compound & case & functional & remark & result \\
\hline
methyl-terminated amorphous SiO$_{2}$ with residual OH (2.8 Si-CH$_{3}$ and 1.4 OH per nm²), a model of SiOCH & reaction OH* + pyrrole → NC4H4* + H2O, 1.45 nm² supercell, gas pressure 10 Pa & transition-state theory on r2SCAN+rVV10 & this method missed its lab check on sticking probabilities; one patch of a glass that a learned potential made; the slab may have a lower form & log10 of the net rate per site in s⁻¹ at 150 °C, ignoring competing reactions -15.5; log10 of the net rate per site in s⁻¹ at 250 °C, ignoring competing reactions -12.6; log10 of the net rate per site in s⁻¹ at 350 °C, ignoring competing reactions -10.6; log10 of the net rate per site in s⁻¹ at 450 °C, ignoring competing reactions -9.1 \\
amorphous WO$_{3}$ with 4.1 × 10¹⁴ OH/cm² (model of W native oxide) & reaction MoCl5 → MoCl4* + Cl* at a full inhibitor layer of butylphosphonic acid (bound by BuPO3H2 + OH* → PC4H10O3* + H2O; 1.4 per nm²), less one molecule per cell,, 1.46 nm² supercell, gas pressure 10 Pa & transition-state theory on r2SCAN+rVV10 & not checked against measurements; an unconfirmed saddle; one patch of a glass that a learned potential made; the product can fall back, so it assumes a further step that takes 1 s; with estimated vibrations & log10 of the net rate per site in s⁻¹ at 250 °C, ignoring competing reactions -4.0; log10 of the net rate per site in s⁻¹ at 400 °C, ignoring competing reactions -6.1; log10 of the net rate per site in s⁻¹ at 550 °C, ignoring competing reactions -7.4 \\
amorphous Al2O3 with 7.2 OH per nm² & reaction O-H* + MoO2Cl2 → O-MoO2Cl* + HCl at a full inhibitor layer of ethanethiol (bound by EtSH + OH* → C2H5S* + H2O; 4.5 per nm²), 1.11 nm² cell, gas at 10 Pa & transition-state theory on optB88-vdW//r2SCAN+rVV10 & not checked against measurements; an unconfirmed saddle; one patch of a glass that a learned potential made; the separated products may be too high; the slab has a lower form; with estimated vibrations & log10 of the net rate per site in s⁻¹ at 250 °C, ignoring competing reactions -6.7; log10 of the net rate per site in s⁻¹ at 400 °C, ignoring competing reactions -5.6; log10 of the net rate per site in s⁻¹ at 550 °C, ignoring competing reactions -4.9 \\
clean Cu(111) surface & reaction [C3H6Cl2Si]H* + RuO4 → [C3H6Cl2Si]ORuO2(OH)* at a full inhibitor layer of trichloro(propyl)silane (bound by Si(nPr)Cl3 → SiC3H7Cl2* + Cl*; 2.0 per nm²), 1.48 nm² supercell, gas pressure 10 Pa & transition-state theory on optB88-vdW//r2SCAN+rVV10 & not checked against measurements; an unconfirmed saddle; the product can fall back, so it assumes a further step that takes 1 s; with estimated vibrations & log10 of the net rate per site in s⁻¹ at 150 °C, ignoring competing reactions -5.9; log10 of the net rate per site in s⁻¹ at 250 °C, ignoring competing reactions -6.3; log10 of the net rate per site in s⁻¹ at 350 °C, ignoring competing reactions -7.3 \\
clean W(110) surface & reaction [C5H7O2]* + Mo(NtBu)2(NMe2)2 → NMe2* + [C5H7O2]Mo(NtBu)2(NMe2)* (Mo(NtBu)2(NMe2)2 = bis(tert-butylimido)bis(dimethylamido)molybdenum) at a full inhibitor layer of acetylacetone (enol) (bound by Hacac → C5H7O2* + ½ H2; 2.7 per nm²), 1.48 nm² supercell, gas pressure 10 Pa & transition-state theory on r2SCAN+rVV10 & not checked against measurements; a higher saddle may lie on the way; the product can fall back, so it assumes a further step that takes 1 s; with estimated vibrations & log10 of the net rate per site in s⁻¹ at 150 °C, ignoring competing reactions -42.3; log10 of the net rate per site in s⁻¹ at 250 °C, ignoring competing reactions -36.1; log10 of the net rate per site in s⁻¹ at 350 °C, ignoring competing reactions -33.4 \\
Si(110), with one H on each top Si atom & reaction Si-H* + SiHCl3 → Si-SiCl3* + H2, 1.25 nm² cell, gas at 10 Pa & transition-state theory on rev-vdW-DF2//r2SCAN+rVV10 & this method missed its lab check on sticking probabilities; with estimated vibrations & log10 of the net rate per site in s⁻¹ at 150 °C, ignoring competing reactions -26.5; log10 of the net rate per site in s⁻¹ at 250 °C, ignoring competing reactions -21.4; log10 of the net rate per site in s⁻¹ at 350 °C, ignoring competing reactions -17.9; log10 of the net rate per site in s⁻¹ at 450 °C, ignoring competing reactions -15.4 \\
OH- and NH-terminated β-Si$_{3}$N$_{4}$(0001) (6.0 OH/nm², 6.0 NH/nm²) & reaction O-H* + Hf(MeCp)2Me(OMe) → O-Hf(MeCp)2(OMe)* + CH4 (Hf(MeCp)2Me(OMe) = methoxo(methyl)bis(methylcyclopentadienyl)hafnium), 1.50 nm² supercell, gas pressure 10 Pa & transition-state theory on HSE06-D3(BJ)//r2SCAN+rVV10 & r2SCAN+rVV10 missed its lab check on sticking probabilities; a lower path may exist; the slab has a lower form; with estimated vibrations & log10 of the net rate per site in s⁻¹ at 150 °C, ignoring competing reactions 1.5; log10 of the net rate per site in s⁻¹ at 250 °C, ignoring competing reactions 0.8; log10 of the net rate per site in s⁻¹ at 350 °C, ignoring competing reactions 0.5; log10 of the net rate per site in s⁻¹ at 450 °C, ignoring competing reactions 0.2 \\
clean Mo(110) surface & reaction Et2S → C2H5S* + C2H5* (Et2S = diethyl sulfide), 1.12 nm² supercell, gas pressure 10 Pa & transition-state theory on r2SCAN+rVV10 & this method missed its lab check on sticking probabilities; with estimated vibrations & log10 of the net rate per site in s⁻¹ at 150 °C, ignoring competing reactions 4.3; log10 of the net rate per site in s⁻¹ at 250 °C, ignoring competing reactions 4.4; log10 of the net rate per site in s⁻¹ at 350 °C, ignoring competing reactions 4.3; log10 of the net rate per site in s⁻¹ at 450 °C, ignoring competing reactions 4.3 \\